DFT results

r2SCAN meta-GGA gives the calcium ruthenium manganese oxide Ca$_2$RuMnO$_6$ (P2$_1$/c, monoclinic) a theoretical gap between occupied and unoccupied bands at the sampled k-points (may overestimate the band gap, reported as 0 below 0.1 eV) of 0.00 eV.
PBE+U predicts that hexagonal perovskite Ba$_3$Cr$_2$WO$_9$ has a theoretical gap between occupied and unoccupied bands at the sampled k-points (may overestimate the band gap, reported as 0 below 0.1 eV) of 2.86 eV.
DFT (PBE) predicts that Co7Zn6Ge2 (Fd-3m) has a theoretical gap between occupied and unoccupied bands at the sampled k-points (may overestimate the band gap, reported as 0 below 0.1 eV) of 0.00 eV.
DFT (PBE) predicts that Cr5Tl2Sn (F222) has a theoretical gap between occupied and unoccupied bands at the sampled k-points (may overestimate the band gap, reported as 0 below 0.1 eV) of 0.00 eV.
DFT (PBE) gives the palladium nickel bismuth antimonide Pd$_{14}$Ni$_6$Bi$_6$Sb (R$\bar{3}$, rhombohedral) a theoretical gap between occupied and unoccupied bands at the sampled k-points (may overestimate the band gap, reported as 0 below 0.1 eV) of 0.00 eV.
PBE+U predicts that KNaCrF6 (P63mc) has a theoretical gap between occupied and unoccupied bands at the sampled k-points (may overestimate the band gap, reported as 0 below 0.1 eV) of 1.90 eV.
PBE+U predicts that Li4Fe2O5 (C2/c) has a theoretical gap between occupied and unoccupied bands at the sampled k-points (may overestimate the band gap, reported as 0 below 0.1 eV) of 2.35 eV.
PBE+U gives FeZn3Si2O8 (P21/c) a theoretical gap between occupied and unoccupied bands at the sampled k-points (may overestimate the band gap, reported as 0 below 0.1 eV) of 2.27 eV.
DFT (PBE) predicts that HoFeAl (Amm2) (remark: 4f levels left out) has a theoretical gap between occupied and unoccupied bands at the sampled k-points (may overestimate the band gap, reported as 0 below 0.1 eV) of 0.00 eV.
r2SCAN meta-GGA gives CuFe$_2$Sb$_2$O$_8$ (P$\bar{1}$, triclinic) a theoretical gap between occupied and unoccupied bands at the sampled k-points (may overestimate the band gap, reported as 0 below 0.1 eV) of 0.00 eV.
DFT (PBE) gives the thulium iron boride Tm$_2$Fe$_{17}$B$_3$ (R$\bar{3}$m, rhombohedral) (remark: 4f levels left out) a theoretical gap between occupied and unoccupied bands at the sampled k-points (may overestimate the band gap, reported as 0 below 0.1 eV) of 0.00 eV.
DFT (PBE) gives Ho$_2$CoGa$_{10}$ intermetallic (I4/mmm, tetragonal) (remark: 4f levels left out) a theoretical gap between occupied and unoccupied bands at the sampled k-points (may overestimate the band gap, reported as 0 below 0.1 eV) of 0.00 eV.